First-principles data

crystal  system  method  remark  N Bader charge (ground state) [e]  Bader atomic charge q(N) in the core-hole final state, hole charge counted [e]
amorphous Si3N4 with 4.3 NH2 and 4.3 NH per nm²  surface N atom (bonded to 2 H and Si, and to Zr of the adsorbate; 0.1 Å above the adsorbate-free surface's top heavy atom) beside intact adsorbed ZrCl4, coverage 0.86 per nm²  r2SCAN on r2SCAN+rVV10 geometries  one small patch, and a learned potential made the glass; the surface is metastable, as it has a lower form  -1.62  -1.47